Calculated properties

| Crystal | Case | Theory | Remark | Electronic adsorption energy ΔE_ads, exothermic negative [eV] |
|---|---|---|---|---|
| H2 adsorbed on α-cristobalite SiO2(101) with 2.4 –OSi(CH3)3 and 2.4 –OH per nm² | coverage 0.61 × 10¹⁴ cm⁻², molecular state | ωB97M-V//r2SCAN+rVV10 | not checked against measurements; one of several forms of this termination | -0.12 |
| Si2H6 adsorbed on Ge(100)-(2×1), with one H on each dimer atom | coverage 0.78 per nm², intact | HSE06-D3//r2SCAN+rVV10 | not checked against measurements | -0.56 |